First-principles data

PdCu$_2$ intermetallic (space group I4/mmm, tetragonal)
functional: DFT-r2SCAN
unit cell dimension a: 2.921 Å
c-axis length: 8.879 Å

In$_3$AlN$_4$ (indium aluminum nitride) (space group Pc, monoclinic)
functional: DFT-r2SCAN
unit cell dimension a: 5.550 Å
unit-cell edge length b: 6.885 Å
c-axis length: 5.912 Å